DFT results

Q: What does DFT-r2SCAN give for HfO2 (Pbcn)?
A: The mass per unit volume is 9.51 g/cm³, the energy relative to competing phases is 27 meV atom⁻¹ and the cohesive energy per atom is 7.79 eV atom⁻¹.
When HfO2 (phase not stated) is measured, the density is 10.2 g/cm³ and the cohesive energy is 7.815 eV per atom (heats of formation).

Task: estimate the DFT-r2SCAN result for Pd3In2P (palladium indium phosphide) (Cmcm).
Answer: mass per unit volume 8.96 g/cm³, energy relative to competing phases 23 meV atom⁻¹, cohesive energy per atom 3.95 eV atom⁻¹ and density of states at the Fermi energy 0.37 per eV per atom

Q: What does r2SCAN+rVV10 give for Ag8Hg16In7RhSe32 (P1)?
A: The mass per unit volume is 7.00 g/cm³, the energy relative to competing phases is 61 meV atom⁻¹, the cohesive energy per atom is 2.62 eV atom⁻¹ and the density of states at the Fermi energy is 0.02 per eV per atom.

Task: estimate the r2SCAN+rVV10 result for Cd2Mg2Te3Se (C2).
Answer: mass per unit volume 4.75 g/cm³, energy relative to competing phases 42 meV atom⁻¹ and cohesive energy per atom 2.91 eV atom⁻¹

Q: What does DFT-r2SCAN give for ZrCoSn intermetallic (P-62m)?
A: The mass per unit volume is 8.44 g/cm³, the energy relative to competing phases is 20 meV atom⁻¹, the cohesive energy per atom is 5.00 eV atom⁻¹ and the density of states at the Fermi energy is 0.22 per eV per atom.

Q: What does DFT-r2SCAN give for Pd3Sb2S2 (C2/m)?
A: The mass per unit volume is 7.31 g/cm³, the energy relative to competing phases is 92 meV atom⁻¹, the cohesive energy per atom is 3.69 eV atom⁻¹ and the density of states at the Fermi energy is 0.29 per eV per atom.

Q: What does DFT-r2SCAN give for CuV2Te4 (copper vanadium telluride) (Pm)?
A: The mass per unit volume is 6.40 g/cm³, the energy relative to competing phases is 40 meV atom⁻¹, the cohesive energy per atom is 3.62 eV atom⁻¹ and the density of states at the Fermi energy is 0.44 per eV per atom.

Task: estimate the PBE0 result for Pb7Li8K8GeF48 (P312).
Answer: mass per unit volume 3.92 g/cm³ and energy relative to competing phases 1 meV atom⁻¹